Computed values

crystal & symmetry & system & method & remark & result \\
\hline
La2O2Te & I4/mmm & +2.25% uniaxial strain along [110], other dimensions held & DFT-r2SCAN & - & average nearest-neighbor distance ⟨dNN⟩ 2.637 Å; shortest center-to-vertex distance in the Te coordination polyhedron 3.601 Å; longest Te bond length in the first coordination shell 4.464 Å \\
NaCuS & F-43m & - & PBEsol+D3(BJ) & - & average electron effective mass 0.09 mₑ \\
Fe₃Co₂Ni & #10 & - & DFT-r2SCAN & doubtful: it relaxed to a cell whose proportions differ from the given one's by over 8% & theoretical VBM–CBM gap 0.00 eV \\
Li2TeI6 & P-31m & - & DD-RSH-CAM & - & theoretical VBM–CBM gap 2.97 eV \\